4H-SiC (P63mc), Gd on Si's site, 4H polytype, quasi-cubic (k) Si site, charge -1, no free-carrier scattering, 1e20 defects/cm³, averaged over directions by PBEsol (partly with r2SCAN force constants) + T-matrix and Boltzmann transport (remark: the same calculation in r2SCAN missed its lab check on dopants that give free carriers; from a small supercell, whose images affect the defect strongly) → lattice thermal conductivity at 300 K (with only the defect's mass change) 143 W/(m K)
2H-AlN, titanium replacing aluminum, direction-averaged, q = +1, n_def = 1e20 cm⁻³, carrier-phonon scattering not included by PBEsol (partly with r2SCAN force constants) + T-matrix and Boltzmann transport (remark: the same calculation in r2SCAN missed its lab check on dopants that give free carriers) → lattice thermal conductivity at 300 K (with only the defect's mass change) 236 W/(m K)
rhombohedral ZnInGaO₄ (R3m), aluminum replacing indium, ordered supercell, charge state 0, 1E+20 defects/cc, isotropic average by r2SCAN + T-matrix and Boltzmann transport (remark: this method missed its lab check; the real, disordered material conducts heat much less well) → lattice thermal conductivity at 300 K (free paths limited by boundaries to 20 nm) 5.36 W/(m K), lattice thermal conductivity at 300 K (free paths limited by boundaries to 100 nm) 9.50 W/(m K), lattice thermal conductivity at 300 K (free paths limited by boundaries to 1000 nm) 16.1 W/(m K)
α-Al₂O₃, hydrogen replacing oxygen, direction-averaged, q = +1, n_def = 1e20 cm⁻³, carrier-phonon scattering not included by r2SCAN + T-matrix and Boltzmann transport (remark: this method missed its lab check on dopants that give free carriers; the defect's scattering is probably a little low) → lattice thermal conductivity at 300 K (with only the defect's force-constant change) 34.9 W/(m K)
corundum-type Ga₂O₃, aluminum replacing gallium, neutral defects, 1 × 10²⁰ cm⁻³, directionally averaged by HSE06 (partly with r2SCAN force constants) + T-matrix and Boltzmann transport (remark: the same calculation in r2SCAN missed its lab check) → lattice thermal conductivity at 300 K (with only the defect's mass change) 14.4 W/(m K), lattice thermal conductivity at 300 K (with only the defect's force-constant change) 14.6 W/(m K)
wurtzite GaN (P63mc), Cr on Ga's site, charge +1, 2 unpaired electrons, no free-carrier scattering, 1e20 defects/cm³, averaged over directions by PBEsol (partly with r2SCAN force constants) + T-matrix and Boltzmann transport (remark: the same calculation in r2SCAN missed its lab check on dopants that give free carriers; leaves out scattering by the defect's spin or reorientation; the change in the bonds probably reaches beyond the atoms calculated; from a small supercell, whose images affect the defect strongly) → lattice thermal conductivity at 300 K (with only the defect's mass change) 200 W/(m K)
cubic C (Fd3̄m), substitutional oxygen, charge state -2, free-carrier scattering neglected, defect concentration 1 × 10²⁰ cm⁻³ by HSE06 (partly with r2SCAN force constants) + T-matrix and Boltzmann transport (remark: the same calculation in r2SCAN missed its lab check on dopants that give free carriers; from a small supercell, whose images affect the defect strongly) → lattice thermal conductivity at 300 K (free paths limited by boundaries to 20 nm) 62.3 W/(m K), lattice thermal conductivity at 300 K (free paths limited by boundaries to 100 nm) 162 W/(m K), lattice thermal conductivity at 300 K (free paths limited by boundaries to 1000 nm) 319 W/(m K)
monoclinic ZrO2 (P21/c), In on Zr's site, charge -1, no free-carrier scattering, 1e20 defects/cm³, averaged over directions by r2SCAN + T-matrix and Boltzmann transport (remark: this method missed its lab check on dopants that give free carriers; the defect's scattering is probably a little low; the host's anharmonic force constants fit less well than usual) → lattice thermal conductivity at 300 K (free paths limited by boundaries to 20 nm) 4.95 W/(m K), lattice thermal conductivity at 300 K (free paths limited by boundaries to 100 nm) 7.20 W/(m K), lattice thermal conductivity at 300 K (free paths limited by boundaries to 1000 nm) 9.37 W/(m K)